DFT results

* Th diffusion along the coincidence interface of Ir(111) with Si-terminated 3C-SiC(111), 4:3 heterointerface supercell, azimuthal angle 30°, misfit strain of 1.9% and 1.9% accommodated in SiC: r2SCAN meta-GGA (remark: this method missed its lab check; an idealized interface) segregation energy from the energetically most favorable site in bulk iridium (negative if exothermic) -1.76 eV
* H at the Σ7 (321)[-111] symmetric tilt grain boundary in fcc Ir, 1.21 solute atoms per nm²: RPBE (remark: the same calculation in r2SCAN missed its lab check) minimum segregation energy over all sites, relative to the most stable bulk Ir site (negative if bound) -0.68 eV
* Ti diffusion along the coincidence interface of Ir(111) with Ti-terminated TiN(111), 16:13 heterointerface supercell, azimuthal angle 13.9°, misfit strain of 0.8% and 0.8% accommodated in TiN: DFT (PBEsol) (remark: the same calculation in r2SCAN missed its lab check; an idealized interface; metastable, as the host can rebuild around the defect) segregation energy from the energetically most favorable site in bulk iridium (negative if exothermic) 0.14 eV
* diffusion of Ge along the Ir(111)–α-quartz SiO₂(0001) coincidence boundary, SiO₂ being O-terminated, 13:4 heterointerface supercell, azimuthal angle 13.9°, misfit strain of -0.4% and -0.4% accommodated in SiO₂: RPBE (remark: the same calculation in r2SCAN missed its lab check; an idealized interface; metastable, as the host can rebuild around the defect) segregation energy from the energetically most favorable site in bulk iridium (negative if exothermic) -1.70 eV